{"formula": "ordered Ge0.5Si3.5C", "sg": "R3m", "case": "-3% biaxial strain in the (0001) plane", "xc": "DFT (PBEsol)", "density of states within about 0.2 eV of the Fermi level [states/eV per atom]": 0.184, "energy relative to the unstrained cell [meV/atom]": 15.11, "mean in-plane stress, positive in tension [GPa]": -4.625}